Computed values

## α-cristobalite SiO2(101) with 4.9 single silanols per nm², C atom (in a molecule with no bond to the surface; bonded to 3 H and Si; one of 3 alike) of intact adsorbed trimethyl(pyrrolidino)silane, coverage 0.61 per nm²
PBEsol ΔSCF on r2SCAN+rVV10 geometries results
remark: not checked against measurements
core-level C 1s binding-energy shift (relative to C bonded to 3 H and Si in gaseous SiMe3(NC4H8)): 0.00 eV

## clean m-HfO2(-111), C atom (bonded to 3 H and N; one of 6 alike) of intact adsorbed SiH(NMe2)3, surface coverage 0.76 nm⁻²
PBEsol ΔSCF on r2SCAN+rVV10 geometries results
remark: not checked against measurements
C 1s core-level shift relative to C bonded to 3 H and N in gas-phase SiH(NMe2)3: -0.37 eV

## monoclinic ZrO2(-111) hydroxylated to 4.5 bridged OH groups/nm², C atom (in C4H11N2Zr; bonded to 3 H and N; one of 3 alike) of the adsorbed product of the step O-Zr(NMe2)3* → O-Zr(NMe2)(NMeCH2)* + HNMe2 (earlier: Zr(NMe2)4 binds at O-H and loses NMe2 as HNMe2), surface coverage 0.75 nm⁻²
r2SCAN ΔSCF on r2SCAN+rVV10 geometries results
remark: not checked against measurements; the product may have lower forms
carbon 1s core-level binding-energy shift relative to gas-phase TDMAZ C bonded to 3 H and N, averaged over 8 atoms: -0.79 eV
initial-state part of the C 1s shift (relative to C bonded to 3 H and N in gaseous Zr(NMe2)4, a mean over 8 such atoms): 0.36 eV
final-state contribution to the C 1s core-level binding-energy shift relative to C bonded to 3 H and N in gas-phase Zr(NMe2)4, averaged over 8 such atoms: -1.15 eV

## (0001)-oriented α-Al2O3 with its surface hydroxylated to 15.3 bridging OH per nm², C atom (bonded to 2 H, O and C; C-O 1.40 Å, C-C 1.52 Å) of intact adsorbed Ti(OEt)4, surface coverage 0.73 nm⁻²
r2SCAN ΔSCF on r2SCAN+rVV10 geometries results
remark: not checked against measurements
core-level C 1s binding-energy shift (relative to C bonded to 2 H, O and C in gaseous Ti(OEt)4): -0.21 eV
initial-state part of the C 1s shift (relative to C bonded to 2 H, O and C in gaseous Ti(OEt)4): 0.49 eV
final-state (screening) part of the C 1s shift (relative to C bonded to 2 H, O and C in gaseous Ti(OEt)4): -0.70 eV

## bare Ru(0001), C atom (bonded to 3 H and Al) of intact adsorbed AlMeCl2, coverage 0.99 per nm²
RPBE ΔSCF on r2SCAN+rVV10 geometries results
remark: not checked against measurements; at best metastable, as a reacted form is lower
core-level C 1s binding-energy shift (relative to C bonded to 3 H and Al in gaseous AlMeCl2, after adding the adsorbate-free surface's work function): -2.51 eV